DFT results

Ca₃Pd₉B₂As (P3̄m1)
functional: r²SCAN
real part of the relative permittivity at 633 nm: -1.4
imaginary part of the dielectric function at 633 nm: 16

SrMnN₂ (P2₁/c)
functional: r²SCAN
avg. Bader vol. (Sr): 17.4 Å3
avg. Bader vol. (Mn): 9.4 Å3
avg. Bader vol. (N): 15.5 Å3

K₂ReBrCl₆ (P1)
functional: r2SCAN+rVV10 shifted to the HSE06 gap
refractive index in the long-wavelength limit: 2.19
high-frequency dielectric constant: 4.79
static electronic birefringence: 0.899
optical birefringence at 589 nm: 1.233
photon energy hν at the 1 per micron onset of direct absorption: 1.05 eV
theoretical absorption threshold measured from the band-gap energy: 0.13 eV

Ac₃CuGa₂O₉ (P3̄m1)
functional: r2SCAN shifted to the HSE06 gap
n(E ⊥ c) at 589 nm: 2.71
index of refraction along c at a wavelength of 589 nm: 2.50

H2SO4 (P21/c)
functional: r2SCAN+rVV10
electron effective mass m*: 0.55 mₑ

NiIrPt6 (I4/mmm)
functional: r²SCAN
D(E_F): 1.13 per eV per atom

high-temperature GeSe₂
functional: r2SCAN+rVV10 shifted to the HSE06 gap
refractive index at 589 nm at 16° to the c axis: 2.63
principal refractive index at 589 nm (15° from a): 2.70
refractive index n_b at 589 nm: 2.81
lab value: GeSe2 (phase not stated): refractive index 3.32 (at 589 nm, greatest principal value)

Sr₆Ca₂CuCo₇O₂₄ (P1)
functional: HSE
theoretical E_g: 0.00 eV

La₂PdGa (Amm2)
functional: r²SCAN
stiffness matrix element C44: 5.6 GPa
stiffness matrix element C55: 16.8 GPa
stiffness matrix element C66: 13.1 GPa

Sr₃YS₄ (Cmmm)
functional: r2SCAN+rVV10
NN Y–S separation: 2.82 Å
NN Sr–S separation: 2.93 Å

BiNbO4 (C2/c)
functional: HSE
theoretical E_g: 3.52 eV
lab value: BiNbO4 (phase not stated): band gap 3.5 eV

NbRhPt4 (C2/m)
functional: r²SCAN
ε_2^inter(3 eV): 24
ε_2^inter(5 eV): 7.7

FeTaTe2 (P21/c)
functional: r2SCAN+rVV10
Fe 3d contribution to N(E_F) in states per eV per Fe atom: 0.19
Ta 5d contribution to N(E_F) in states per eV per Ta atom: 0.45
Te 5s contribution to N(E_F) in states per eV per Te atom: 0.003
Te 5p contribution to N(E_F) in states per eV per Te atom: 0.083

I-Cu2WS4 (I-42m)
functional: r2SCAN+rVV10
pressure coefficient of the band gap dE_g/dP: -83.7 meV/GPa
theoretical bandgap volume deformation potential α_V: 2.06 eV
theoretical slope of the minimum direct gap vs. ln(V/V_0): 1.43 eV
bulk modulus under hydrostatic loading: 24.6 GPa

C₁₂H₈F₂OS (P1̄)
functional: r2SCAN+rVV10
occupation n_2p per C atom: 2.8
VBM-referenced center of mass of the occupied C 2p partial DOS: -4.69 eV
occupation n_1s per H atom: 0.7
VBM-referenced center of mass of the occupied H 1s partial DOS: -5.70 eV
occupation n_2p per O atom: 4.7
VBM-referenced center of mass of the occupied O 2p partial DOS: -3.92 eV

Y₆Ge₂TeS₃ (C2/m)
functional: r²SCAN
maximum ρλ over the transport axes: 39.1 ×10⁻¹⁶ Ω m²